Computed values

We ran GAM on a Ga<sub>2</sub>AlN<sub>2</sub>P(100) slab [Imm2] (film 6.8 angstroms in thickness) (remark: doubtful: it includes the strain energy of another functional's geometry) and found that its surface formation energy is 0.83 J m⁻².
We ran DFT (r2SCAN) on a Na<sub>3</sub>Sr<sub>2</sub>CaSb<sub>2</sub>Bi(010) slab [Amm2] (film 13.9 angstroms in thickness) (remark: doubtful: it includes the strain energy of another functional's geometry) and found that its surface formation energy is 0.67 J m⁻².